Simulation summary

r²SCAN-D4//ωB97X-D3(BJ) predicts that the electron-induced fragmentation of a free Ni(O2CH)2 molecule into Ni(O2CH) + O2CH⁺ + 2e⁻ with the ion in a rearranged structure (remark: not checked against measurements; a ground state's spin is unsure) has a thermochemical threshold at 0 K of 12.02 eV.